Simulation summary

## rhombohedral ZnIn2S4 (R3m)
r2SCAN+rVV10 results
remark: or more
m_h* along the heaviest direction: 50 m0

## potassium tetrafluoroberyllate (Pnma)
r2SCAN results
electronic dielectric constant: 1.95

## BaMgS4 (P4/nbm)
r2SCAN results
crystallographic density D_x: 3.63 g/cm^3
energy relative to the most stable decomposition products: 187 meV atom⁻¹
cohesion energy: 3.82 eV per atom

## Ta3O7 (I-4m2)
r2SCAN+rVV10 results
E_form: -3.00 eV per atom

## Ba3Ag2Te4 (Cm)
DD-RSH-CAM with spin-orbit coupling results
calculated difference between the lowest direct and fundamental band gaps (E_dir − E_g) in DD-RSH-CAM: 0.15 eV

## Na2LiPd3 (R-3m)
PBEsol results
electron-phonon resistivity at 300 K along the direction of highest conductivity: 4.25 μΩ cm
ratio of the resistivity along the least conductive direction to that along the most conductive: 5.08
phonon-limited electrical resistivity at 77 K from the Ziman formula: 1.10 μΩ cm
phonon-limited (1/ρ)(dρ/dT) at T = 300 K: 0.35 % per K
Drude transport lifetime τ_tr at T = 300 K: 35.5 fs
PBEsol plasma energy: 4.87 eV

## CaAu2 (Imma)
r2SCAN results
flat-surface absorptance averaged over the solar spectrum: 40 %
plasmonic FOM (−Re ε/Im ε) at 633 nm: 0.16
reflectance (633 nm): 48 %
visible light transmittance of a film 10 nm thick: 36 %

## NaCdF3 (Pnma)
r2SCAN results
atomic volume: 13.9 Å³/atom

## CeCoSi3 (I4mm)
r2SCAN results
net magnetic moment μ: 0.00 μ_B/atom

## NaYF4 (P3)
r2SCAN+rVV10 results
net magnetic moment μ: 0.00 μ_B/atom

## InTiTaO6 (P42nm)
HSE06 results
net magnetic moment μ: 0.00 μ_B/atom

## CaSi2H4I2 (Fmm2)
rev-vdW-DF2 results
E_form: -0.48 eV per atom

## Laves phase Mg2Ir3Si
r2SCAN results
average interband ε_2 from 800 to 2500 nm: 42.9
average C_abs/V of a small sphere in water (λ = 700–1350 nm): 4.5 μm² per μm³
average C_abs/V of a small sphere in water (λ = 400–700 nm): 18.4 μm² per μm³

## TcSiP (Cmc21)
PET-OMAD, Reuss's bound at 300 K (on a structure that the potential relaxed and DFT didn't) results
Reuss-averaged bulk modulus B_R at 300 K (ML potential): 187 GPa

## lead titanate (Amm2)
r2SCAN results
electron density-of-states effective mass: 1.07 m0
smallest principal value of the conduction-band effective mass tensor: 0.64 m0
heaviest principal electron mass: 1.67 m0
splitting between the lowest and next conduction bands at the conduction band minimum: 0.52 eV
hole density-of-states effective mass: 0.58 m0
m_h* along the lightest direction: 0.31 m0

## Mg3AuCd3Ga2 (P-62m)
r2SCAN results
crystallographic density D_x: 6.94 g/cm^3
cohesion energy: 2.11 eV per atom
DOS at E_F: 0.288 per eV per atom